VCaO2 (No. 227)
functional: r²SCAN+U
largest atomic moment: 2.21 μB
magnetisation: 0.00 T
lead of parallel spins over the best other order: -148 meV per magnetic atom

Ga3Ca3N5 (No. 2)
functional: a photodiode's simulation (drift-diffusion, with HSE06's gap and AMSET on r²SCAN's bands)
remark: for evenly absorbed light, since the calculation absorbs none
photodiode bandwidth: 12.07 GHz
saturation current density: 5570.8 A/cm²

Ca2Cd3Se4S (I-4m2)
functional: Boltzmann equation in r²SCAN
ratio of the best direction's lattice thermal conductivity to the worst's at 300 K by the Boltzmann equation in r2SCAN: 2.51
lattice thermal conductivity in its worst direction at 300 K by the Boltzmann equation in r2SCAN: 1.42 W/(m K)
mean width of the phonons, as a share of their frequency, in r2SCAN at 300 K: 2.2 %
mean lattice thermal conductivity at 300 K by the Boltzmann equation in r2SCAN: 2.86 W/(m K)

WTl6O12(0001) surface (No. 148)
functional: r²SCAN
ionization potential: 7.04 eV

DySnO3Cl (C2/m)
functional: HSE06
remark: 4f levels left out
theoretical least direct gap: 5.02 eV

BaBS3 (No. 1)
functional: r²SCAN
formation energy: -1.28 eV/atom

AlSc3O (No. 221)
functional: anisotropic Eliashberg theory in r²SCAN
superconducting temperature by anisotropic Eliashberg theory in r2SCAN, with any correction for spin-orbit coupling: 0.8 K

cubic Y2O3 (Ia-3)
functional: r²SCANh
electronic permittivity: 3.59
lowest optical vibration at Γ: 112 cm⁻¹
highest vibration at Γ, with the longitudinal shift: 629 cm⁻¹
measured: electronic permittivity 3.7 (from n squared)